First-principles data

Within DD-RSH-CAM, an O_Cl center in AlICl6 (space group P2_1, monoclinic) (2a site at (0.19, 0.81, 0.95)) is found to have a (+1/0) level relative to the valence band maximum of 1.72 eV, a (+1/0) level's depth below the conduction band minimum of 3.30 eV, a (0/−1) level relative to the valence band maximum of 2.63 eV and a (0/−1) level's depth below the conduction band minimum of 2.38 eV. A Co_Ca center in BaCa2Si3O9 (space group P-1, triclinic) (Wyckoff position 2i (0.27, 0.22, 0.49)) was studied in HSE06, where its (+1/0) level relative to the valence band maximum equals 1.19 eV, its (+1/0) level's depth below the conduction band minimum equals 5.32 eV, its (0/−1) level relative to the valence band maximum equals 5.12 eV and its (0/−1) level's depth below the conduction band minimum equals 1.40 eV. The (110) surface plane of cassiterite (tin dioxide) (terminated by O over Sn2O2) was studied in r²SCAN, where its outward relaxation of surface O atoms relative to the slab center equals 0.05 Å. Within r²SCAN+rVV10, the (100) surface plane of C9H10CeNO12 (space group P-1, triclinic) (terminated by H over O (out of HO), H (out of HO) and 2 O) is found to have a γ_surf of 0.27 J/m².